DFT results

| Crystal | Symmetry | Functional | Result |
|---|---|---|---|
| VMoC | Pna21, #33 | DFT-r2SCAN | average volume per atom 11.6 Å³/atom |
| Sc2Zr2GeS8 | C2/m, #12 | DFT-r2SCAN | average volume per atom 23.2 Å³/atom |
| delafossite CuTaN2 | R-3m, #166 | DFT-HSE06 | theoretical smallest direct gap 1.75 eV |
| K2Ni7O14 | R-3, #148 | r2SCAN+U+rVV10 | formation energy from the elements -0.97 eV per atom |